formula  space group  system  method  remark  EA [eV]
monoclinic ordered W0.25Mo0.75SeTe  Cm  two-dimensional crystal, 3-layer slab  HSEsol  doubtful  5.27
ZnInNO  Pmc21  (010) surface, 17.4 Å film  PBEsol  -  5.34